First-principles data

Fe3NiP4 (Pm) | r²SCAN | unscreened plasma frequency 2.39 eV | v_F,rms 3.19 ×10⁵ m/s | figure of merit ρ_0λ 31.1 ×10⁻¹⁶ Ω m² | plasma frequency along the direction where it is lowest 2.20 eV | Drude plasma energy (maximum over directions) 2.58 eV | resistivity scaling figure of merit ρλ for the best axis 28.4 ×10⁻¹⁶ Ω m²
Sc2NbPd9 (P4/mmm) | r²SCAN | formation energy -0.7 eV atom⁻¹
LaMgAgIn (F-43m) | r²SCAN | avg. Bader charge (La) 1.29 e | avg. Bader charge (Mg) 1.41 e | avg. Bader charge (Ag) -1.21 e | avg. Bader charge (In) -1.49 e
WCrB2 (Amm2) | r²SCAN | bulk modulus 293 GPa